| compound | symmetry | functional | remark | result |
|---|---|---|---|---|
| Pm-3m ZrIr3(100) on P-4m2 CdZnTe2(001) [zincblende (100)] | - | r2SCAN+rVV10 | this method failed a lab check: work of separation | W_sep 2.51 J/m2 |
| ZnSe(110) deposited on Ba2CaWO6(001) | - | r2SCAN+rVV10 | - | W_sep 0.867 J/m2; shortest interatomic distance across the interface 1.94 angstrom; interface dipole (ID) 2.37 eV |
| LaSF(001) grown on InGaAs2(100) [zincblende (110)] | - | r2SCAN+rVV10 with HSE06 band edges | - | valence-band offset (LaSF minus InGaAs2) -2.26 eV; conduction-band offset (LaSF minus InGaAs2) -0.466 eV |
| NaNiSbO4 | Imma | r2SCAN meta-GGA | - | first-step mass gain due to Al uptake 7.4 % |
| Pm-3m SrTiO3(100) on F-43m GaSb(100) | - | r2SCAN+rVV10 | - | W_sep 0.771 J/m2; shortest interatomic distance across the interface 2.02 angstrom; interface dipole (ID) -0.593 eV |
| FeGa3 | P4_2/mnm | r2SCAN meta-GGA | - | G-modulus 75 GPa; modulus of elasticity in tension 186 GPa |
| WS2(0001) deposited on rhombohedral Al2O3(0001) | - | r2SCAN+rVV10 | - | W_sep 0.463 J/m2; shortest interatomic distance across the interface 2.84 angstrom; interface dipole (ID) -0.603 eV |
| Al(111) deposited on RbHoO2(10-14) | - | r2SCAN+rVV10 | - | shortest interatomic distance across the interface 1.82 angstrom; interface dipole (ID) 3.14 eV |